Simulation summary

crystal; symmetry; case; theory; remark; result
tau-manganese aluminum; -; -; HISS; doubtful; lowest optical-branch frequency at the BZ center (negative for an imaginary mode) 221.3 cm^-1
Ca2Mg2Au4AlGa; #21; -; PBEsol; doubtful; mean density of states in a window of roughly ±0.2 eV centred on EF 0.426 states/eV per atom
K4InI3Br2; #12; +3% [010] uniaxial strain; HSE06; -; computed E_gap 3.46 eV
Ca2MgPAs; #36; ε_biax = +2.4% in the (010) plane; PBEsol; -; "energy difference ΔE with respect to the unstrained lattice 8.148 meV per atom; mean in-plane stress σ∥ (positive = tensile) 2.216 GPa"
Hg2AlGa3Se4; #8; -; GW (G0W0@PBEsol); doubtful: the cells may differ in a second way, such as a distortion that only some of them made, so their differences needn't come from the stated change; computed E_gap 1.89 eV
Sr2CuZn; #160; lattice fixed to that of Ba2CuZn; HSE06+D3(BJ); -; lowest optical-branch frequency at the BZ center (negative for an imaginary mode) 61.55 cm^-1
Zr2PSe2; #12; -; rVV10; -; "mean density of states in a window of roughly ±0.4 eV centred on EF 0.340 states/eV per atom; Γ-point frequency of the computational cell's topmost phonon branch 353.4 cm^-1"
Ag4TiGeS6; #1; -; r²SCAN0; -; computed E_gap 2.87 eV
Ca6Se3TeS2; #12; -; PBEsol; doubtful; CBM effective mass 0.38 m0
ZrSn2Se6; #164; -; r²SCAN+D3(BJ); -; CBM effective mass 0.44 m0
Ga2Sc2AlN5; #160; at 3 GPa; LDA; -; computed E_gap 0.62 eV
Sr2CuO3 (distrontium cuprate); #71; +2% [001] uniaxial strain; PBEsol; -; lowest optical-branch frequency at the BZ center (negative for an imaginary mode) 115.6 cm^-1